DFT results

* K₂Na(NH₂)₃ [P4₂/m, no. 84], (100) face, Na-terminated, with 2 H (out of NaNH₂), 2 H, 3 N, 2 H and 4 K beneath, from the bulk band edges: HSE06 hybrid DFT ionization potential 4.88 eV
* ordered Ge₀.₂₅Si₀.₇₅O₂ [P3₂21, no. 154], chlorine incorporated on the oxygen sublattice (ClO), Wyckoff position 6c at (0.06, 0.85, 0.56): r2SCAN with HSE06 band edges unpaired electron count at charge +1 0.00, unpaired electron count at charge 0 1, unpaired electron count at charge -1 0.00
* hexagonal Ga2S3 [P61], Sm on Ga's site, site 6a at 0.01 0.33 0: r2SCAN with HSE06 band edges 0–0 transition energy for electron capture starting from charge state +1 2.60 eV, E_rel (e⁻ capture at q = +1) 0.66 eV, mean phonon energy ħω for electron capture at q = +1 31 meV, Huang–Rhys factor S (lower bound, electron capture, q = +1) 21.4, classical barrier for electron capture by multiphonon emission at a center of charge +1 1.43 eV, emission peak energy for radiative electron capture in charge state +1 1.94 eV
* ZnO, nitrogen-aluminum pair (NO–AlZn): HSE06 hybrid DFT (remark: shallow levels aren't counted) highest stable charge state 1 e, min. stable charge state 0 e
* BaSbO₂Cl [Cmcm, no. 63], nitrogen incorporated on the oxygen sublattice (NO), defect formation energy minimized over growth conditions: r2SCAN with HSE06 band edges (remark: further charges may be stable) ΔHf (EF = E_VBM + Eg/2) 2.33 eV
* TaVO₅ [P2₁/c, no. 14], oxygen monovacancy (v_O), Wyckoff position 4e at (0.01, 0.52, 0.26): r2SCAN with HSE06 band edges (remark: further charges may be stable) unpaired electron count at charge +2 0.00, unpaired electron count at charge +1 1
* Zr2.625Rh0.375N4 [Pnma], random alloy: r2SCAN meta-GGA mixing energy 47.1 meV per atom, alloy interaction parameter 1.004 eV per shared site, net spin magnetization 0.02 Bohr magnetons per atom, density 6.55 g/cm^3, volume in excess of the Vegard's law prediction -0.4 %
* Y2Pd [Pnma], (100) surface, ending in Y over Y: r2SCAN meta-GGA workfunction 2.73 eV
* Ba₃ScBi₃ [P2₁/c, no. 14], (010) face, Bi-terminated, with Ba, half a plane of Ba, half a plane of Ba and ScBi₂ beneath, from the bulk band edges: HSE06 hybrid DFT ionization potential 3.58 eV
* antifluorite Mg₂Si, lithium incorporated on the magnesium sublattice (LiMg): DD-RSH-CAM (0/-) level relative to the valence band maximum 0.03 eV, (0/-) level's depth below the conduction band minimum 0.52 eV
* Ga₂SnO₄ [Ama2, no. 40], (100) face, terminated by half a plane of SnO, with O beneath, from the bulk band edges: r2SCAN meta-GGA ionization potential 6.79 eV
* AuInO₂ [R3̄m, no. 166], (112̄0) face, AuInO₂-terminated, with AuInO₂ beneath, from the bulk band edges: r2SCAN meta-GGA ionization potential 4.69 eV
* Tm2Cu2In [P4/mbm], (100) surface, ending in Tm over Cu: r2SCAN meta-GGA tensile surface stress τ averaged over in-plane directions 0.9 N/m
* CsScMo₂O₈ [P3̄m1, no. 164], zirconium incorporated on the scandium sublattice (ZrSc): r2SCAN with HSE06 band edges (remark: further charges may be stable) unpaired electron count at charge +1 0.00, unpaired electron count at charge 0 1
* anosovite-type Ta₃N₅, oxygen incorporated on the nitrogen sublattice (ON), Wyckoff position 8f (0, 0.05, 0.12): r2SCAN with HSE06 band edges (+/0) level relative to the valence band maximum 2.23 eV, (+/0) level's depth below the conduction band minimum 0.00 eV
* C₃H₃InO₆ [P6₃, no. 173], magnesium incorporated on the indium sublattice (MgIn): r2SCAN+rVV10 with HSE06 band edges (remark: further charges may be stable) (0/-) level relative to the valence band maximum 2.17 eV, (0/-) level's depth below the conduction band minimum 4.63 eV
* IrGe₄ [P3₁21, no. 152], (101̄0) face, Ge-terminated, with Ge beneath: r2SCAN meta-GGA workfunction 4.48 eV
* monoclinic ZrO₂, strontium-carbon pair (SrZr–CO): HSE06 hybrid DFT μ_spin(q = +2) 0 μ_B, μ_spin(q = 0) 0 μ_B, μ_spin(q = -1) 1 μ_B, μ_spin(q = -2) 0 μ_B, μ_spin(q = -4) 0 μ_B
* MgSi₂B₁₂ [Pnma, no. 62], (100) face, Mg-terminated, with 2 Si beneath, from the bulk band edges: r2SCAN meta-GGA ionization potential 5.26 eV
* Pb₂ZrTiO₆ [I4mm, no. 107], lead vacancy hopping, ion charge: 2, path: the easiest: HSE06 on a learned potential's paths migration energy ΔEm 2.51 eV
* Mo5Ge3 [I4/mcm], dilute Ga solute: r2SCAN meta-GGA (remark: it replaces Ge; with a chemical potential of -0.14 eV for the replaced atom) solution enthalpy referenced to the pure solute element -0.59 eV
* BaZr₀.₉₀₅Sn₀.₀₉₅O₃ [Pm3̄m, no. 221], random substitutional alloy: r2SCAN meta-GGA mixing energy -4.9 meV per atom, alloy interaction parameter -0.285 eV per shared site, density 6.27 g/cm^3, volume in excess of the Vegard's law prediction 0.0 %
* Bi₆O₈S [R3̄, no. 148], oxygen monovacancy (VO), Wyckoff position 6c at (0, 0, 0.4): r2SCAN with HSE06 band edges (remark: further charges may be stable; The perfect crystal gains by a distortion that a defect or a carrier set off in another calculation, so it is probably unstable at 0 K, and these numbers are for the undistorted form) E_ZPL (hole capture, initial charge 0) 2.34 eV, reorganization energy for hole capture by the q = 0 defect 0.60 eV, average phonon energy for hole capture in charge state 0 36 meV, classical barrier for nonradiative hole capture in charge state 0 1.26 eV, peak photon energy emitted if hole capture by the 0 charge state is radiative 1.74 eV, free-to-bound emission linewidth at 300 K (hole capture in charge state 0) 0.45 eV
* Ba₃AlF₉ [Pnma, no. 62], sulfur incorporated on the fluorine sublattice (SF), Wyckoff position 4c at (0.36, 0.25, 0.65): HSE06 hybrid DFT (remark: further charges may be stable) (3+/+) level relative to the valence band maximum 2.87 eV, (3+/+) level's depth below the conduction band minimum 6.08 eV, (+/0) level relative to the valence band maximum 3.41 eV, (+/0) level's depth below the conduction band minimum 5.54 eV, (0/-) level relative to the valence band maximum 4.13 eV, (0/-) level's depth below the conduction band minimum 4.82 eV
* CaB₄O₇ [Pmn2₁, no. 31]: r2SCAN meta-GGA volume 8.1 Å3/atom
* Ca₂Cu₆P₅ [I4/mmm, no. 139], (107) face, Cu-terminated, with CuP beneath: r2SCAN meta-GGA workfunction 4.17 eV
* AuInS [P2₁/c, no. 14], indium-on-sulfur antisite defect (InS): r2SCAN with HSE06 band edges (remark: further charges may be stable) unpaired electron count at charge +3 0.00, unpaired electron count at charge +2 1, unpaired electron count at charge +1 0.00, unpaired electron count at charge 0 1, unpaired electron count at charge -1 0.00
* layered LiRhO₂ [R3̄m, no. 166], (0001) face, terminated by half a plane of Li, with O beneath, from the bulk band edges: r2SCAN meta-GGA EA 0.91 eV
* Sr(Rh₀.₂₅Ir₀.₇₅)₂ [Fd3̄m, no. 227], random substitutional alloy: r2SCAN meta-GGA ΔEf -0.32 eV atom⁻¹
* Cs(NH₃)OH [P2₁/c, no. 14], (001) face, terminated by H (out of CsH₂), with H, N, half a plane of H, N, H, Cs, half a plane of H, H, CsH (out of CsH₂) and H beneath, from the bulk band edges: r2SCAN+rVV10 EA -0.42 eV
* ZrGe₀.₆₅Si₀.₃₅O₄ [I4₁/a, no. 88], random substitutional alloy: HSE06 hybrid DFT calculated band gap with SOC 5.85 eV, calculated smallest direct band-gap energy Eg,dir 6.09 eV, calculated bandgap bowing coefficient b 0.16 eV
* Na₂CrO₄ [Cmcm, no. 63], (010) face, terminated by half a plane of O, with Na beneath, from the bulk band edges: r2SCAN meta-GGA ionization potential 7.37 eV